Calculated properties

Sc-substituted Pbca Hf0.5Zr0.5O2 (antipolar orthorhombic), Sc/(all cations) = 12.5%, compensating O vacancy site fraction = 3.12%, epitaxially strained to the (001) plane of the polar phase at -2% biaxial strain, in its own lowest-energy orientation, single Hf14Zr14Sc4O62 SQS
functional: DFT (r2SCAN)
remark: not checked against measurements
smallest pseudocubic lattice constant: 4.953 Å
intermediate-length cell edge in the pseudocubic setting: 5.130 Å
longest cell edge in the pseudocubic setting: 5.240 Å